Simulation summary

Within r2SCAN, the (102) surface of ScAsS in Pnma (ending in As over S) is found to have an E_surf of 0.8 J/m2.
A selenium antisite on the zinc site in ordered ZnTe0.5Se0.5 in R3m (Wyckoff site 3a, (x, y, z) = (0, 0, 0), atomic chemical potentials minimizing the defect formation energy) was studied in r2SCAN+rVV10 with HSE06 band edges, where its defect formation energy at the valence band maximum (q = +2) equals 2.22 eV, its defect formation energy at the valence band maximum (q = +1) equals 2.28 eV, its defect formation energy at the valence band maximum (q = 0) equals 2.55 eV, its defect formation energy at the valence band maximum (q = -1) equals 3.98 eV and its defect formation energy at the valence band maximum (q = -2) equals 4.59 eV.
Within HSE06, the (10-14) surface of AgTi2(PO4)3 in R-3c (ending in O over TiO, from the bulk band edges) is found to have a CBM depth below vacuum of 4.0 eV.
Within r2SCAN+rVV10, NbBSe in R-3m is found to have a shortest B–B bond length of 1.88 Å, a shortest Nb–B bond length of 2.43 Å and a shortest Nb–Se bond length of 2.59 Å.